| Compound | Case | Functional | Remark | H dissociation energy to an interstitial site 7.3 Å into In₀.₅Ga₀.₅As, E_F at E_V of In₀.₅Ga₀.₅As (positive if bound) [eV] | Dissociation energy to interstitial H 7.3 Å inside the In₀.₅Ga₀.₅As, Fermi level at the middle of the In₀.₅Ga₀.₅As band gap [eV] | Dissociation energy to interstitial H 7.3 Å inside the In₀.₅Ga₀.₅As, Fermi level at the bottom of the In₀.₅Ga₀.₅As conduction band [eV] |
|---|---|---|---|---|---|---|
| As on Ga's site with added H near the interface of Al2O3 on cation-terminated In0.5Ga0.5As(001) | interface 1 (cation-terminated upper (001) face of In₀.₅Ga₀.₅As under Al₂O₃), 0.6 Å into In₀.₅Ga₀.₅As | r2SCAN | one site in one model; the passivant doesn't stay bonded at the defect; includes a wider rearrangement of the stack; not checked against measurements | 0.99 | 1.19 | 1.19 |